Within HSE06, Bi₂F₈Fe(110) (space group C2/m, no. 12) (11.5 Å thick film) is found to have a net moment of 0.4 μB/atom.